Si(100)-(2×1), with one H on each dimer atom, one impact of a neutral 50 eV Ar atom, incident at 55° from the normal, on a line that passes 1.74 Å from H 1.4 Å above the top and 0.54 Å from H 1.4 Å above the top, slab at 0 K, depths below the host's highest atom, negative above it by r²SCAN molecular dynamics (remark: one trajectory, not a mean) → distance of the incident particle from the nearest target atom 175.2 fs into the simulation 3.21 Å
rearranged configuration of F- and NH-bearing amorphous Si3N4, one impact of a neutral 25 eV H atom, polar angle 0°, aim 0.1 Å from highest Si, trajectory clearing F at 0.6 Å above the top by 0.69 Å and Si at 0.8 Å below the top by 0.10 Å, T_slab = 0 K, depth origin at the host's highest atom, positive downward by r²SCAN molecular dynamics (remark: one trajectory, not a mean; a learned potential made the glass) → distance of the incident particle from the nearest target atom 0.1 fs into the simulation 2.86 Å, distance of the incident particle from the nearest target atom 1 fs into the simulation 2.25 Å, distance of the incident particle from the nearest target atom 2 fs into the simulation 1.67 Å, distance of the incident particle from the nearest target atom 2.9 fs into the simulation 1.13 Å, distance of the incident particle from the nearest target atom 3.9 fs into the simulation 0.78 Å, distance of the incident particle from the nearest target atom 4.9 fs into the simulation 0.99 Å
fluorinated m-HfO2(-111) (18.3 F/nm²), one impact of a neutral 50 eV Ne atom, incidence along the surface normal, impact parameter 1.14 Å with respect to F at height 1.0 Å and 1.30 Å with respect to Hf at depth 0.5 Å, surface temperature 0 K, depth counted downward from the top host atom by r²SCAN molecular dynamics (remark: one trajectory, not a mean) → distance of the incident particle from the nearest target atom 435 fs into the simulation 2.17 Å
hydroxylated (0001) surface of α-Al2O3, with 15.3 nm⁻² bridging OH, one impact of a neutral 50 eV Ar atom, θ_i = 0°, b = 1.44 Å from H at +0.8 Å and 0.95 Å from O at 0 Å relative to the top, T_slab = 0 K, depth positive below the host's top atom and negative above by r²SCAN molecular dynamics (remark: one trajectory, not a mean) → distance of the incident particle from the nearest target atom 25.1 fs into the simulation 1.58 Å, distance of the incident particle from the nearest target atom 32 fs into the simulation 1.67 Å, distance of the incident particle from the nearest target atom 114.1 fs into the simulation 1.76 Å, distance of the incident particle from the nearest target atom 177.3 fs into the simulation 2.21 Å, distance of the incident particle from the nearest target atom 211.5 fs into the simulation 2.34 Å, distance of the incident particle from the nearest target atom 260.9 fs into the simulation 3.33 Å